Relaxed structures from a DFT study of an ordered monolayer of the alcohol C10H5F17O (R-OH → RO* + H*, R = 1H,1H,2H,2H-perfluorodecyl, H* on a surface anion) on bare AlN(10-10)

They can include metastable forms, forms that only their symmetry keeps from distorting, and reference structures, such as a clean host or a free molecule. Many lattices were held, and may come from another functional. Learned potentials proposed many of the starting structures, and made any amorphous part.

A slab (16 Al, 10 C, 17 F, 5 H, 16 N and 1 O atoms), relaxed in rev-vdW-DF2 with the first 16 atoms held:
65
Lattice="5.4756 2.9243 0 -2.3426 4.3864 0 0 0 42" pbc="T T F"
N 0.482 2.393 1
N 3.22 3.856 1
Al 1.306 0.851 1.201
Al 4.044 2.313 1.201
Al -1.162 2.178 1.763
Al 1.576 3.64 1.763
N -2.057 3.853 1.84
N 0.681 5.315 1.84
N -0.898 1.683 3.64
N 1.839 3.146 3.64
Al -0.01 0.019 3.68
Al 2.728 1.481 3.68
Al 0.197 2.927 4.512
Al 2.935 4.389 4.512
N -0.699 4.605 4.535
N 2.039 6.067 4.535
Al 4.103 2.202 6.347
N 0.468 2.416 6.338
N 3.208 3.876 6.325
Al 1.366 0.736 6.353
Al 1.571 3.671 7.219
Al 4.288 5.123 7.222
N 0.675 5.345 7.248
N 3.396 6.799 7.25
N 1.859 3.142 9.037
N 4.565 4.589 9.045
Al 0.031 0.02 9.085
Al 2.704 1.448 9.081
Al 0.146 3.024 9.709
N -0.689 4.587 9.918
N 2.046 6.052 9.917
Al 2.931 4.384 9.982
H 1.854 6.411 10.872
O 3.19 3.814 11.61
H 0.762 4.551 12.614
C 2.937 4.463 12.845
H 3.066 5.561 12.761
C 1.509 4.143 13.319
H 1.388 3.049 13.369
H 3.663 4.103 13.593
F -1.104 4.996 14.482
C 1.245 4.718 14.693
F 1.349 6.103 14.656
F -0.345 3.017 15.139
C -0.166 4.369 15.272
F 2.196 4.263 15.576
F 5.049 3.619 16.623
C -0.403 4.766 16.774
F 2.142 1.725 16.884
F 3.46 5.999 17.202
C -1.824 4.415 17.348
F 0.521 4.109 17.533
F 3.448 3.716 18.761
C 0.327 0.387 18.87
F 0.552 1.724 19.029
F 1.772 6.04 19.245
C 4.373 2.98 19.442
F -1.098 4.077 19.6
F 1.821 3.696 20.901
C 4.2 3.276 20.972
F 4.468 4.593 21.21
F 2.471 1.669 21.448
C 2.769 2.983 21.543
F 2.73 6.895 21.688
F 2.759 3.333 22.851

A slab (16 Al, 10 C, 17 F, 5 H, 16 N and 1 O atoms), relaxed in rev-vdW-DF2 with the first 16 atoms held:
65
Lattice="-5.0804 2.9243 0 -0.3952 -5.8486 0 0 0 42" pbc="T T F"
N -4.994 -0.531 1
N -2.256 0.931 1
Al -4.17 -2.074 1.201
Al -1.432 -0.612 1.201
Al -1.557 -3.671 1.763
N -2.452 -1.996 1.84
Al -3.9 0.716 1.763
N -4.794 2.39 1.84
N -1.293 -4.165 3.64
N -3.636 0.221 3.64
Al -0.405 -5.829 3.68
Al -2.747 -1.443 3.68
Al -2.936 -4.384 4.512
Al -0.198 -2.921 4.512
N -3.832 -2.706 4.535
N -1.094 -1.244 4.535
Al -4.115 -2.177 6.342
N -5.011 -0.498 6.339
N -2.262 0.943 6.328
Al -1.367 -0.736 6.352
Al -1.585 -3.652 7.224
N -2.479 -1.977 7.244
Al -3.9 0.749 7.223
N -4.795 2.423 7.241
N -3.618 0.217 9.048
N -1.296 -4.183 9.051
Al -2.716 -1.445 9.075
Al -0.026 -0.011 9.069
Al -0.262 -2.798 9.684
N -3.823 -2.728 9.907
N -1.093 -1.247 9.881
Al -2.524 1.434 10.015
H -3.941 -2.502 10.91
O -2.417 1.21 11.72
H -0.878 -0.136 12.124
C -1.654 0.46 12.639
H -0.884 -3.614 13.149
H -2.308 -0.255 13.171
C -1.414 -4.437 13.663
F -4.418 -2.671 13.768
H -2.193 -3.982 14.292
C -0.417 -5.161 14.535
F -0.595 -0.449 15.078
F -3.945 -0.555 15.2
C -4.915 -1.384 15.711
F -0.831 -3.526 16.223
F -3.602 -3.267 16.368
C -4.314 -2.222 16.889
F -2.177 -1.226 17.224
F -5.348 -2.719 17.629
C -3.377 -1.403 17.844
F -3.94 -0.18 18.067
F -2.894 -3.433 18.995
C -3.137 -2.11 19.228
F -0.775 -1.869 19.408
F -4.27 -1.992 19.982
C -1.932 -1.517 20.038
F -2.04 -0.155 20.045
F -1.887 -3.38 21.531
C -1.837 -2.014 21.518
F -4.51 0.817 21.693
F -2.889 -1.525 22.235
C -0.532 -1.583 22.268
F -0.417 -0.236 22.293
F -0.606 -2.035 23.542

A slab (16 Al, 10 C, 17 F, 5 H, 16 N and 1 O atoms), relaxed in rev-vdW-DF2 with the first 16 atoms held:
65
Lattice="5.4756 2.9243 0 -2.3426 4.3864 0 0 0 42" pbc="T T F"
N 0.482 2.393 1
N 3.22 3.856 1
Al 1.306 0.851 1.201
Al 4.044 2.313 1.201
Al -1.162 2.178 1.763
Al 1.576 3.64 1.763
N -2.057 3.853 1.84
N 0.681 5.315 1.84
N -0.898 1.683 3.64
N 1.839 3.146 3.64
Al -0.01 0.019 3.68
Al 2.728 1.481 3.68
Al 0.197 2.927 4.512
Al 2.935 4.389 4.512
N -0.699 4.605 4.535
N 2.039 6.067 4.535
Al 4.104 2.203 6.346
N 0.468 2.417 6.34
N 3.207 3.876 6.328
Al 1.368 0.737 6.352
Al 1.57 3.67 7.224
Al 4.287 5.124 7.224
N 0.676 5.346 7.245
N 3.398 6.802 7.244
N 1.852 3.137 9.048
N 4.562 4.59 9.049
Al 0.035 0.028 9.076
Al 2.706 1.448 9.074
Al 0.135 3.025 9.714
N -0.688 4.594 9.911
N 2.055 6.055 9.885
Al 2.928 4.379 9.987
H 1.939 6.334 10.871
O 3.126 4.029 11.668
H 2.601 2.036 12.033
C 2.796 2.994 12.563
H 0.677 3.547 12.725
H 3.644 2.825 13.252
C 1.542 3.345 13.383
F 0.937 1.047 13.574
H 1.724 4.251 13.982
C 1.194 2.198 14.31
F -1.145 2.53 14.389
F 2.278 1.921 15.12
C -0.051 2.455 15.217
F 4.961 3.101 15.711
F 0.124 3.666 15.825
C -0.331 1.385 16.327
F 2.782 4.633 16.433
F 0.762 1.314 17.139
C 3.891 4.601 17.232
F 3.472 2.322 17.792
F -1.419 2.898 17.818
C 3.653 3.544 18.373
F 1.291 3.876 18.513
F 4.762 3.505 19.167
C 2.411 3.84 19.291
F 1.99 1.557 19.867
F 2.583 5.056 19.888
C 2.179 2.787 20.428
F -0.201 3.13 20.644
F 3.278 2.749 21.237
C 0.945 3.06 21.353
F 1.105 4.208 22.047
F 0.846 2.035 22.231

A slab (40 Al, 20 C, 34 F, 10 H, 40 N and 2 O atoms), relaxed in rev-vdW-DF2 with the first 40 atoms held:
146
Lattice="-13.2937 -1.4621 0 -0.3952 -5.8486 0 0 0 42" pbc="T T F"
N -5.389 -6.379 1
N -13.207 -4.917 1
N -2.651 -4.917 1
N -10.469 -3.455 1
N -7.731 -1.993 1
Al -12.383 -6.46 1.201
Al -9.645 -4.998 1.201
Al -6.907 -3.536 1.201
Al -4.17 -2.074 1.201
Al -1.432 -0.612 1.201
N -10.665 -6.383 1.84
Al -4.295 -5.133 1.763
N -7.927 -4.92 1.84
Al -12.113 -3.671 1.763
Al -1.557 -3.671 1.763
N -5.19 -3.458 1.84
Al -9.376 -2.209 1.763
N -13.008 -1.996 1.84
N -2.452 -1.996 1.84
Al -6.638 -0.747 1.763
N -4.031 -5.627 3.64
N -11.849 -4.165 3.64
N -1.293 -4.165 3.64
N -9.112 -2.703 3.64
N -6.374 -1.241 3.64
Al -10.961 -5.829 3.68
Al -0.405 -5.829 3.68
Al -8.223 -4.367 3.68
Al -5.485 -2.905 3.68
Al -2.747 -1.443 3.68
N -12.045 -7.092 4.535
Al -5.674 -5.846 4.512
N -9.308 -5.63 4.535
Al -2.936 -4.384 4.512
N -6.57 -4.168 4.535
Al -10.754 -2.921 4.512
Al -0.198 -2.921 4.512
N -3.832 -2.706 4.535
Al -8.017 -1.459 4.512
N -1.094 -1.244 4.535
Al -12.332 -6.566 6.344
N -5.395 -6.351 6.332
N -13.225 -4.887 6.35
N -2.657 -4.904 6.335
N -10.489 -3.442 6.328
Al -4.111 -2.182 6.345
N -7.739 -1.968 6.33
Al -9.582 -5.113 6.35
Al -6.845 -3.65 6.355
Al -1.37 -0.736 6.352
Al -7.045 -6.556 7.21
N -10.693 -6.36 7.231
Al -4.3 -5.103 7.231
N -7.941 -4.893 7.237
Al -1.581 -3.656 7.245
Al -12.12 -3.641 7.246
N -5.192 -3.424 7.244
Al -9.397 -2.19 7.201
N -13.015 -1.966 7.246
N -2.474 -1.982 7.243
N -4.03 -5.649 9.046
N -9.108 -2.718 8.995
Al -10.916 -5.831 9.051
Al -8.206 -4.386 9.111
N -11.831 -4.167 9.099
N -1.299 -4.184 9.085
Al -5.509 -2.941 9.072
Al -2.714 -1.454 9.065
N -6.353 -1.243 9.061
Al -0.04 -0.02 9.07
Al -8.085 -1.369 9.707
Al -5.732 -5.708 9.773
Al -0.263 -2.815 9.777
N -12.038 -7.115 9.872
N -9.305 -5.648 9.895
N -6.576 -4.146 9.916
N -3.812 -2.749 9.89
N -1.102 -1.248 9.906
Al -2.938 -4.443 10.005
Al -10.694 -2.915 9.967
H -12.179 -6.902 10.87
H -3.957 -2.521 10.883
H -10.924 -5.41 11.639
F -5.426 -6.374 11.709
O -2.973 -4.709 11.733
O -10.283 -2.886 11.668
F -13.282 -5.052 12.038
H -2.331 -0.902 12.097
H -8.942 -4.275 12.444
C -2.84 -5.78 12.62
C -9.936 -3.829 12.643
C -10.941 -4.984 12.653
F -7.122 -1.245 12.894
C -12.35 -4.57 13.022
F -12.569 -3.22 13.076
F -4.473 -2.151 13.122
C -4.783 -0.82 13.116
H -1.928 -5.662 13.234
H -10.619 -5.799 13.318
C -4.044 -5.821 13.605
H -9.901 -3.335 13.635
C -6.607 -6.51 13.737
F -6.887 -5.175 13.839
H -4.396 -4.792 13.78
F -1.786 -3.163 14.084
F -12.838 -6.511 14.311
C -12.771 -5.146 14.404
H -3.345 -0.405 14.573
F -9.083 -6.437 14.953
C -0.805 -3.155 15.032
F -6.392 -2.672 14.991
C -6.4 -1.316 15.144
F -11.758 -4.816 15.272
F -0.613 -1.868 15.456
F -1.803 -5.178 15.815
F -5.346 -0.962 15.94
C -7.729 -0.877 15.88
F -8.869 -2.953 16.071
C -1.285 -3.997 16.268
F -3.273 -2.678 16.288
F -7.863 -5.6 16.605
C -8.303 -1.976 16.839
F -13.51 -5.729 17.07
C -2.384 -3.286 17.13
F -10.55 -6.352 17.219
F -4.053 -4.987 17.267
F -11.222 -2.899 17.425
F -7.274 -2.509 17.559
C -9.384 -1.437 17.846
F -1.797 -2.335 17.911
C -3.181 -4.28 18.049
C -10.329 -2.558 18.397
F -2.302 -5.152 18.624
F -9.581 -3.656 18.725
F -4.631 -2.482 18.671
F -9.137 -6.692 18.894
F -6.095 -4.754 19.008
C -3.996 -3.578 19.186
F -12.162 -6.811 19.47
C -11.148 -2.15 19.665
C -5.08 -4.487 19.857
F -12.087 -3.096 19.898
F -3.137 -3.173 20.161
F -4.528 -5.654 20.261
F -10.349 -2.058 20.748
F -5.58 -3.842 20.934

A slab (40 Al, 20 C, 34 F, 10 H, 40 N and 2 O atoms), relaxed in rev-vdW-DF2 with the first 40 atoms held:
146
Lattice="-13.2937 -1.4621 0 -0.3952 -5.8486 0 0 0 42" pbc="T T F"
N -5.389 -6.379 1
N -13.207 -4.917 1
N -2.651 -4.917 1
N -10.469 -3.455 1
N -7.731 -1.993 1
Al -12.383 -6.46 1.201
Al -9.645 -4.998 1.201
Al -6.907 -3.536 1.201
Al -4.17 -2.074 1.201
Al -1.432 -0.612 1.201
N -10.665 -6.383 1.84
Al -4.295 -5.133 1.763
N -7.927 -4.92 1.84
Al -12.113 -3.671 1.763
Al -1.557 -3.671 1.763
N -5.19 -3.458 1.84
Al -9.376 -2.209 1.763
N -13.008 -1.996 1.84
N -2.452 -1.996 1.84
Al -6.638 -0.747 1.763
N -4.031 -5.627 3.64
N -11.849 -4.165 3.64
N -1.293 -4.165 3.64
N -9.112 -2.703 3.64
N -6.374 -1.241 3.64
Al -10.961 -5.829 3.68
Al -0.405 -5.829 3.68
Al -8.223 -4.367 3.68
Al -5.485 -2.905 3.68
Al -2.747 -1.443 3.68
N -12.045 -7.092 4.535
Al -5.674 -5.846 4.512
N -9.308 -5.63 4.535
Al -2.936 -4.384 4.512
N -6.57 -4.168 4.535
Al -10.754 -2.921 4.512
Al -0.198 -2.921 4.512
N -3.832 -2.706 4.535
Al -8.017 -1.459 4.512
N -1.094 -1.244 4.535
N -5.404 -6.35 6.339
Al -9.59 -5.102 6.341
N -13.222 -4.89 6.341
N -2.662 -4.904 6.327
N -10.479 -3.424 6.332
Al -4.112 -2.18 6.346
N -7.739 -1.981 6.328
Al -12.324 -6.571 6.356
Al -6.842 -3.657 6.35
Al -1.368 -0.732 6.357
Al -7.058 -6.579 7.221
N -10.669 -6.346 7.238
Al -4.295 -5.103 7.227
N -7.949 -4.905 7.233
Al -1.583 -3.658 7.229
Al -12.128 -3.626 7.214
N -5.193 -3.428 7.245
Al -9.382 -2.174 7.226
N -13.024 -1.962 7.246
N -2.478 -1.979 7.246
N -9.104 -2.714 9.037
Al -10.983 -5.864 9.067
N -4.015 -5.634 9.06
Al -8.195 -4.37 9.052
N -11.825 -4.166 9.06
N -1.309 -4.185 9.05
Al -5.504 -2.934 9.071
Al -13.288 -1.461 9.132
Al -2.701 -1.447 9.077
N -6.374 -1.257 9.053
Al -5.742 -5.718 9.691
Al -0.261 -2.825 9.71
Al -10.804 -2.783 9.771
N -12.044 -7.07 9.916
N -9.283 -5.671 9.871
N -6.58 -4.165 9.89
N -3.826 -2.723 9.901
N -1.087 -1.263 9.908
Al -2.921 -4.408 10.007
Al -8.003 -1.505 9.985
H -9.415 -5.449 10.866
H -3.949 -2.495 10.902
F -10.316 -3.44 11.631
O -2.834 -4.568 11.729
O -7.928 -1.72 11.713
H -7.615 -3.742 12.129
H -1.918 -0.596 12.472
C -7.783 -2.767 12.628
C -2.28 -5.368 12.733
F -12.358 -4.419 12.818
H -1.21 -5.12 12.889
F -9.738 -5.039 13.069
C -10.101 -3.724 13.057
F -5.211 -5.58 13.172
H -6.901 -2.59 13.267
F -11.976 -2.33 13.491
C -11.559 -3.626 13.603
C -9.016 -2.833 13.571
H -9.41 -1.815 13.724
C -3.009 -5.097 14.06
H -3.196 -4.015 14.147
C -4.317 -5.839 14.202
F -3.693 -1.359 14.184
H -8.727 -3.243 14.552
F -0.806 -2.766 14.794
H -2.382 -5.409 14.913
F -7.404 -5.376 15.062
C -11.726 -4.075 15.088
F -11.452 -5.412 15.183
F -6.103 -1.546 15.2
C -5.058 -5.503 15.536
F -5.2 -4.142 15.627
C -6.48 -6.139 15.729
C -13.154 -3.815 15.684
F -10.816 -3.38 15.836
F -13.295 -2.471 15.883
F -8.507 -1.514 16.463
F -4.259 -5.916 16.572
F -0.353 -4.405 16.789
C -13.39 -4.551 17.049
F -2.322 -2.237 17.035
C -6.916 -6.251 17.232
F -9.111 -5.313 17.28
C -8.457 -6.502 17.429
F -12.255 -4.458 17.797
F -5.838 -1.439 17.801
F -6.592 -5.091 17.875
C -1.288 -2.508 17.882
F -10.696 -1.55 18.182
F -2.616 -4.414 18.408
F -0.877 -1.345 18.472
F -8.097 -2.596 18.812
C -8.415 -1.268 18.832
C -1.804 -3.489 18.991
C -9.921 -1.126 19.228
F -10.58 -5.665 19.483
F -0.742 -4.128 19.567
F -3.571 -1.995 19.608
F -8.057 -6.492 19.785
C -2.614 -2.794 20.133
F -10.241 -3.251 20.318
C -10.357 -1.921 20.499
F -11.654 -1.635 20.756
F -3.204 -3.745 20.89
F -1.806 -2.057 20.922
F -9.61 -1.553 21.564

A slab (40 Al, 20 C, 34 F, 10 H, 40 N and 2 O atoms), relaxed in rev-vdW-DF2 with the first 40 atoms held:
146
Lattice="-13.2937 -1.4621 0 -0.3952 -5.8486 0 0 0 42" pbc="T T F"
N -5.389 -6.379 1
N -13.207 -4.917 1
N -2.651 -4.917 1
N -10.469 -3.455 1
N -7.731 -1.993 1
Al -12.383 -6.46 1.201
Al -9.645 -4.998 1.201
Al -6.907 -3.536 1.201
Al -4.17 -2.074 1.201
Al -1.432 -0.612 1.201
N -10.665 -6.383 1.84
Al -4.295 -5.133 1.763
N -7.927 -4.92 1.84
Al -12.113 -3.671 1.763
Al -1.557 -3.671 1.763
N -5.19 -3.458 1.84
Al -9.376 -2.209 1.763
N -13.008 -1.996 1.84
N -2.452 -1.996 1.84
Al -6.638 -0.747 1.763
N -4.031 -5.627 3.64
N -11.849 -4.165 3.64
N -1.293 -4.165 3.64
N -9.112 -2.703 3.64
N -6.374 -1.241 3.64
Al -10.961 -5.829 3.68
Al -0.405 -5.829 3.68
Al -8.223 -4.367 3.68
Al -5.485 -2.905 3.68
Al -2.747 -1.443 3.68
N -12.045 -7.092 4.535
Al -5.674 -5.846 4.512
N -9.308 -5.63 4.535
Al -2.936 -4.384 4.512
N -6.57 -4.168 4.535
Al -10.754 -2.921 4.512
Al -0.198 -2.921 4.512
N -3.832 -2.706 4.535
Al -8.017 -1.459 4.512
N -1.094 -1.244 4.535
Al -12.332 -6.566 6.343
N -5.399 -6.365 6.327
N -13.216 -4.891 6.322
N -2.663 -4.885 6.339
Al -6.843 -3.644 6.345
N -10.482 -3.444 6.334
N -7.746 -1.965 6.342
Al -9.585 -5.119 6.35
Al -4.1 -2.196 6.357
Al -1.374 -0.718 6.358
Al -7.028 -6.565 7.224
N -10.688 -6.369 7.244
Al -4.312 -5.123 7.232
N -7.933 -4.888 7.244
Al -12.144 -3.642 7.224
Al -1.562 -3.622 7.227
N -5.215 -3.441 7.247
Al -9.401 -2.189 7.206
N -13.009 -1.96 7.243
N -2.466 -1.96 7.24
N -11.86 -4.176 9.028
N -1.254 -4.161 9.039
Al -10.939 -5.818 9.061
N -4.043 -5.658 9.051
Al -8.237 -4.4 9.065
Al -5.425 -2.912 9.08
N -9.114 -2.713 9.069
Al -2.712 -1.478 9.129
N -6.36 -1.25 9.057
Al -0.057 -0.017 9.074
Al -2.968 -4.305 9.702
Al -8.078 -1.315 9.691
Al -10.786 -2.936 9.831
N -9.319 -5.617 9.896
N -6.567 -4.186 9.896
N -3.81 -2.747 9.903
N -11.627 -1.282 9.926
N -1.091 -1.225 9.924
Al -5.654 -5.868 9.991
Al -0.247 -2.834 9.963
H -12.212 -6.709 10.853
H -6.684 -3.951 10.894
O -13.074 -4.896 11.572
O -5.554 -6.136 11.711
F -10.508 -3.546 11.701
H -3.094 -0.601 11.877
H -12.705 -2.208 12.249
F -8.147 -2.193 12.254
C -4.027 -0.602 12.48
C -13.398 -4.223 12.764
H -1.149 -2.397 12.767
F -10.712 -6.929 12.924
H -4.109 -1.622 12.902
C -12.517 -2.98 13.013
C -11.062 -3.315 13.077
H -4.456 -4.408 13.213
F -1.995 -5.01 13.305
C -8.558 -2.57 13.521
C -4.299 -5.421 13.623
H -13.282 -4.914 13.614
F -8.328 -3.905 13.632
C -10.098 -2.23 13.624
F -10.824 -4.468 13.736
F -6.391 -1.74 13.941
H -12.781 -2.542 13.99
C -2.925 -5.451 14.237
H -5.062 -5.601 14.394
C -7.611 -1.826 14.535
F -2.158 -0.892 14.589
F -8.492 -6.412 14.732
F -10.44 -2.016 14.932
F -2.923 -3.282 15.188
F -0.401 -5.15 15.369
C -2.75 -4.597 15.525
F -6.516 -3.572 15.732
C -7.391 -2.539 15.922
F -0.473 -2.599 16.062
C -1.368 -4.786 16.271
F -3.739 -4.938 16.41
F -8.566 -3.051 16.385
F -5.833 -0.794 16.418
C -0.848 -3.507 17.011
C -6.801 -1.565 17.002
F -1.503 -5.794 17.18
F -12.01 -6.033 17.319
F -8.199 -6.599 17.441
F -11.66 -3.299 17.351
F -1.869 -2.988 17.753
F -4.961 -2.814 17.859
C -12.918 -5.241 17.967
C -6.161 -2.29 18.232
C -12.169 -3.945 18.443
F -6.984 -3.304 18.635
F -9.963 -4.8 18.729
F -5.617 -6.103 19.087
F -13.384 -5.905 19.062
F -13.078 -3.133 19.06
F -10.031 -1.996 19.124
C -10.97 -4.195 19.423
C -5.905 -1.36 19.465
F -7.065 -0.986 20.043
C -10.381 -2.897 20.071
F -11.353 -5.01 20.448
F -5.169 -2.039 20.372
F -9.277 -3.235 20.775
F -11.27 -2.327 20.912

A slab (24 Al, 10 C, 17 F, 5 H, 24 N and 1 O atoms), relaxed in rev-vdW-DF2 with the first 24 atoms held:
81
Lattice="8.2133 4.3864 0 -2.3426 4.3864 0 0 0 42" pbc="T T F"
N 0.482 2.393 1
N 3.22 3.856 1
N 5.958 5.318 1
Al 1.306 0.851 1.201
Al 4.044 2.313 1.201
Al 6.782 3.775 1.201
Al -1.162 2.178 1.763
Al 1.576 3.64 1.763
N -2.057 3.853 1.84
Al 4.313 5.102 1.763
N 0.681 5.315 1.84
N 3.419 6.777 1.84
N -0.898 1.683 3.64
N 1.839 3.146 3.64
N 4.577 4.608 3.64
Al -0.01 0.019 3.68
Al 2.728 1.481 3.68
Al 5.466 2.944 3.68
Al 0.197 2.927 4.512
Al 2.935 4.389 4.512
N -0.699 4.605 4.535
Al 5.672 5.851 4.512
N 2.039 6.067 4.535
N 4.776 7.529 4.535
N 0.464 2.413 6.34
Al 6.841 3.666 6.343
N 3.213 3.879 6.335
N 5.948 5.339 6.322
Al 1.368 0.735 6.357
Al 4.105 2.195 6.357
Al 1.564 3.671 7.215
Al 4.311 5.135 7.221
N 0.663 5.339 7.245
Al 7.022 6.583 7.222
N 3.419 6.809 7.233
N 6.132 8.259 7.25
N 4.607 4.611 9.031
Al 0.035 0.019 9.079
Al 5.435 2.906 9.057
N 1.856 3.125 9.06
Al 0.413 5.833 9.133
N 7.299 6.046 9.055
Al 0.134 3.028 9.706
Al 2.905 4.493 9.756
N -0.698 4.586 9.924
N 2.059 6.055 9.887
N 4.783 7.508 9.916
Al 5.666 5.845 9.978
H 4.584 7.875 10.862
O 5.937 5.274 11.632
F 3.433 3.946 11.654
F 1.071 3.682 12.782
C 5.556 5.637 12.921
F 2.72 5.721 12.852
H 5.039 6.621 12.949
C 3.282 4.494 12.989
F 2.639 2.25 13.424
C 2.193 3.527 13.56
H 5.119 3.585 13.567
C 4.649 4.58 13.609
H 6.449 5.731 13.569
H 4.518 4.856 14.67
F -0.598 3.69 14.827
F 0.487 1.75 14.887
C 1.778 3.743 15.053
F 1.64 5.077 15.307
C 0.432 3.011 15.409
F 2.78 3.261 15.855
F 6.599 5.712 16.436
C 0.127 2.889 16.942
F 6.003 7.794 16.921
C 6.871 6.789 17.237
F 1.005 2.002 17.491
F 0.308 4.108 17.527
F 4.764 4.892 18.236
C 6.6 6.373 18.721
F 4.256 6.947 18.823
C 5.126 5.934 19.021
F 7.399 5.32 19.053
F -1.317 3.042 19.533
F 5.054 5.548 20.313

A slab (24 Al, 10 C, 17 F, 5 H, 24 N and 1 O atoms), relaxed in rev-vdW-DF2 with the first 24 atoms held:
81
Lattice="8.2133 4.3864 0 -2.3426 4.3864 0 0 0 42" pbc="T T F"
N 0.482 2.393 1
N 3.22 3.856 1
N 5.958 5.318 1
Al 1.306 0.851 1.201
Al 4.044 2.313 1.201
Al 6.782 3.775 1.201
Al -1.162 2.178 1.763
Al 1.576 3.64 1.763
N -2.057 3.853 1.84
Al 4.313 5.102 1.763
N 0.681 5.315 1.84
N 3.419 6.777 1.84
N -0.898 1.683 3.64
N 1.839 3.146 3.64
N 4.577 4.608 3.64
Al -0.01 0.019 3.68
Al 2.728 1.481 3.68
Al 5.466 2.944 3.68
Al 0.197 2.927 4.512
Al 2.935 4.389 4.512
N -0.699 4.605 4.535
Al 5.672 5.851 4.512
N 2.039 6.067 4.535
N 4.776 7.529 4.535
N 0.463 2.413 6.34
Al 6.841 3.666 6.343
N 3.213 3.879 6.334
N 5.949 5.339 6.321
Al 1.367 0.734 6.357
Al 4.104 2.195 6.357
Al 1.563 3.671 7.214
Al 4.311 5.136 7.221
N 0.663 5.339 7.244
Al 7.022 6.583 7.224
N 3.419 6.809 7.233
N 6.132 8.259 7.251
N 4.606 4.611 9.029
Al 0.034 0.019 9.081
Al 5.435 2.906 9.056
N 1.854 3.126 9.058
Al 0.412 5.834 9.132
N 7.297 6.046 9.057
Al 0.133 3.029 9.707
Al 2.904 4.494 9.752
N -0.698 4.588 9.925
N 2.058 6.055 9.885
N 4.782 7.507 9.917
Al 5.663 5.843 9.98
H 4.58 7.874 10.863
F 3.427 3.939 11.641
O 5.925 5.263 11.634
F 1.061 3.645 12.757
C 5.542 5.617 12.925
F 2.7 5.695 12.856
C 3.268 4.471 12.981
H 5.029 6.603 12.96
F 2.641 2.217 13.382
C 2.184 3.488 13.534
H 5.104 3.562 13.56
C 4.632 4.556 13.605
H 6.433 5.703 13.576
H 4.498 4.828 14.667
F 0.481 1.676 14.79
F -0.613 3.608 14.838
C 1.762 3.675 15.027
F 1.591 5.002 15.298
C 0.431 2.91 15.371
F 2.774 3.207 15.824
F 6.656 5.518 16.408
C 0.165 2.713 16.904
F 6.035 7.587 16.92
C 6.922 6.592 17.216
F 1.058 1.8 17.383
F 0.363 3.902 17.544
F 4.865 4.646 18.227
C 6.677 6.16 18.7
F 4.327 6.692 18.822
F 7.499 5.121 19.016
C 5.214 5.692 19.011
F -1.255 2.828 19.517
F 5.159 5.302 20.302

A slab (24 Al, 10 C, 17 F, 5 H, 24 N and 1 O atoms), relaxed in rev-vdW-DF2 with the first 24 atoms held:
81
Lattice="8.2133 4.3864 0 -2.3426 4.3864 0 0 0 42" pbc="T T F"
N 0.482 2.393 1
N 3.22 3.856 1
N 5.958 5.318 1
Al 1.306 0.851 1.201
Al 4.044 2.313 1.201
Al 6.782 3.775 1.201
Al -1.162 2.178 1.763
Al 1.576 3.64 1.763
N -2.057 3.853 1.84
Al 4.313 5.102 1.763
N 0.681 5.315 1.84
N 3.419 6.777 1.84
N -0.898 1.683 3.64
N 1.839 3.146 3.64
N 4.577 4.608 3.64
Al -0.01 0.019 3.68
Al 2.728 1.481 3.68
Al 5.466 2.944 3.68
Al 0.197 2.927 4.512
Al 2.935 4.389 4.512
N -0.699 4.605 4.535
Al 5.672 5.851 4.512
N 2.039 6.067 4.535
N 4.776 7.529 4.535
Al 1.363 0.741 6.34
N 0.473 2.417 6.327
N 3.209 3.877 6.333
N 5.945 5.342 6.342
Al 4.111 2.2 6.354
Al 6.836 3.657 6.356
Al -1.167 2.212 7.216
Al 1.561 3.666 7.222
N -2.065 3.883 7.236
Al 4.291 5.129 7.229
N 0.66 5.334 7.226
N 3.403 6.806 7.259
Al 2.784 1.49 9.039
N -0.876 1.682 9.047
N 1.849 3.134 9.034
Al 8.165 4.368 9.056
N 4.581 4.587 9.081
Al 3.131 7.289 9.151
Al 5.624 5.966 9.72
Al 2.873 4.468 9.819
N -0.696 4.594 9.845
Al 0.215 2.937 9.936
N 2.027 6.041 9.919
N 4.789 7.525 9.928
H -0.834 4.803 10.843
O 0.441 2.793 11.656
H 3.007 1.625 11.828
F 3.361 4.056 11.874
H 0.644 0.885 12.488
C 0.951 1.944 12.637
C 2.482 1.958 12.745
C 3.05 3.311 13.083
F 2.948 6.93 13.138
F 5.233 5.384 13.342
H 0.422 5.645 13.547
H 0.536 2.244 13.613
F 2.189 4.114 13.771
C 4.38 3.218 13.894
F 7.323 4.038 14.159
C 5.026 4.547 14.404
F 4.074 2.473 15.01
C 6.412 4.345 15.126
F 6.93 6.675 15.117
F 4.154 5.131 15.274
F 1.013 0.575 15.637
C 6.917 5.589 15.944
F 3.984 7.694 16.008
F 1.08 3.165 16.163
C 0.132 1.024 16.582
F 6.047 5.819 16.967
C 0.75 2.327 17.188
F 0.623 5.777 17.375
F 0.025 0.092 17.572
C 2.041 2.109 18.049
F -0.164 2.938 17.994
F 2.563 3.322 18.34
F 1.749 1.477 19.205
